DFT results

rev-vdW-DF2 run on O in a subsurface interstice of ferromagnetic Ni(100), 1.8 O nm⁻², minimum-energy site for 2.15 Å ≤ depth ≤ 4.3 Å finished: vibrational frequency of O in the fixed host (lowest of three modes) = 390 cm⁻¹, vibrational frequency of O in the fixed host (middle of three modes) = 474 cm⁻¹, vibrational frequency of O in the fixed host (highest of three modes) = 477 cm⁻¹
rev-vdW-DF2 run on interstitial O atom beneath the W(110) surface, O coverage 5.3 atoms/nm² (3 per cell), most weakly bound atom at its most stable site 2.15–4.3 Å below the surface, the rest staying adsorbed (remark: not fully relaxed) finished: vibrational frequency of O in the fixed host (lowest of three modes) = 424 cm⁻¹, vibrational frequency of O in the fixed host (middle of three modes) = 687 cm⁻¹, vibrational frequency of O in the fixed host (highest of three modes) = 726 cm⁻¹
DFT-r2SCAN run on an extra O atom in amorphous Mo36Si18N46, in one cell, at the most stable site, with nearby atoms Si 1.65, Mo 2.03, Mo 2.08 Å away (remark: a learned potential made the glass) finished: vibrational frequency of O in the fixed host (lowest of three modes) = 369 cm⁻¹, vibrational frequency of O in the fixed host (middle of three modes) = 482 cm⁻¹, vibrational frequency of O in the fixed host (highest of three modes) = 782 cm⁻¹
rev-vdW-DF2 run on O(ads) on the Cu (100) facet, O coverage 5.1 atoms/nm² (3 per cell), most weakly bound adatom at its most stable site, the rest staying adsorbed finished: vibrational frequency of O in the fixed host (lowest of three modes) = 292 cm⁻¹, vibrational frequency of O in the fixed host (middle of three modes) = 299 cm⁻¹, vibrational frequency of O in the fixed host (highest of three modes) = 509 cm⁻¹
rev-vdW-DF2 run on subsurface interstitial O under the Ni/Si-terminated NiSi(010) surface, axes b < a < c, 1.7 O atoms/nm², most stable site up to 2.15 Å deep finished: vibrational frequency of O in the fixed host (lowest of three modes) = 368 cm⁻¹, vibrational frequency of O in the fixed host (middle of three modes) = 405 cm⁻¹, vibrational frequency of O in the fixed host (highest of three modes) = 514 cm⁻¹